Simulation summary

Within r²SCAN+rVV10, tetragonal CaCoSi [P4/nmm, No. 129] is found to have an E_f of -0.5 eV/atom. Within r²SCAN+D3, hexagonal SbBr3 [P6_3, No. 173] is found to have an electron effective mass of 0.86 m₀.